Calculations on an In vacancy near the interface of HfO2 on In-terminated InAs(001) (6.7 Å into the InAs from interface 2, the lower cation-terminated (001) face of InAs against HfO2, at a site bonded to 4 As, Fermi level at the VBM of InAs, against tetragonal In) with r2SCAN (remark: one site in one model; the defect moves or rebonds away from this site; not checked against measurements) yield an E<sub>form</sub>(q = +3) of 3.01 eV, an E<sub>form</sub>(q = +2) of 3.30 eV, an E<sub>form</sub>(q = +1) of 2.75 eV and an E<sub>form</sub>(q = 0) of 3.30 eV.
With RPBE on rescaled r²SCAN geometries, we obtain for a pair of substitutional Co and P atoms on the Cu sublattice of Cu [#225] (supercell of 108 sites, pair distance 2.44 Å, ideal sites 2.53 Å apart, 4 shared host neighbours) (remark: the same calculation in r2SCAN missed its lab check on indium's pairs in Cu and Ag) an E<sub>b</sub> (positive if bound) of 0.166 eV.
Calculations on one Ru adatom at the triangular-microfaceted B step of the Au(111) surface with r²SCAN+rVV10 (remark: the adatom is metastable, as it's lower once it enters or rearranges the surface) yield a total-energy difference, adatom at the base of the step minus adatom on the terrace of -1.019 eV.
With ωB97M-V//r²SCAN+rVV10, we obtain for the etch step (*Ge)(*GeF)2GeF + NH3(g) → (*Ge)(*GeF)2Ge(NH2) + HF(g) (NH3 replacing F) on (110) surface of germanium with one F atop every top-layer Ge atom (1.36 nm² supercell) (remark: r2SCAN+rVV10 missed its lab check on barriers) an activation energy from the adsorbed state of 0.69 eV, a relative energy of the transition state, with the separated reactants as zero of -0.23 eV, an E<sub>a</sub>,rev (from an intermediate) of 0.29 eV and an overall energy barrier, desorption included (largest energy rise from any state to any later state) of 1.01 eV.
With harmonic transition-state theory on r²SCAN+rVV10//rev-vdW-DF2, we obtain for the reaction Rh(acac)(CO)2* + O* → Rh(CH3C(O)CHC(CH2)O)(CO)2* + OH* on Rh(100) (acac: acetylacetonate) (remark: the same calculation in rev-vdW-DF2 missed its lab check on barriers) a log10(k<sub>f</sub>/s⁻¹) at 200 °C, per site at unit coverages of 3.4, a log10(k<sub>f</sub>/s⁻¹) at 300 °C, per site at unit coverages of 4.9, a log10(k<sub>f</sub>/s⁻¹) at 400 °C, per site at unit coverages of 6.0 and a log10 of the reverse reaction rate per site in s⁻¹ at unit coverages and 300 °C of 3.3.
With PBE0-D3(BJ)/SMD//B3LYP-D4, we obtain for F⁻-induced Ta–O bond scission in the Ta<sub>2</sub>O<sub>5</sub> model cluster TaO(OH)<sub>2</sub>-OTaO(OH)<sub>2</sub> in water (with 1 additional explicit H₂O, etchant 1 mol/L, path beginning with the incoming ligand binding to the metal) (remark: this method missed its lab check; the metal has fewer neighbors than in many solids, so may react far more easily than its film; the metal may hold too few waters; with so few waters the barrier may be far off; ωB97M-V's barriers on metals are below measured ones; forms with a further bridge, which can be much lower, were left out) a Gibbs free energy barrier at 25 °C (largest rise from the reactants or any preceding minimum) of 43.1 kJ mol⁻¹ and a log10 of the Eyring rate constant per bond (s⁻¹) at 25 °C and 1 M etchant of 5.2.
Calculations on the reaction Al(N(CH3)2)2(dmap)* → Al(N(CH3)2)(dmap)* + N(CH3)2* on Al-terminated NiAl(100) (dmap: 1-dimethylamino-2-propoxide) with rev-vdW-DF2 (remark: this method puts whole depositions too far uphill) yield a reaction energy at infinite separation of the adsorbed species of -0.51 eV.
Calculations on an isolated Rh atom dissolved in a-SiO<sub>2</sub> (OH:Si = 1:6) (defect charge 0, energetically preferred site of each cell, arithmetic mean over cells) with r2SCAN (remark: the glass is a bond-switching model) yield a Bader charge of Rh of 0.70 e and a total magnetic moment of 1 μ_B.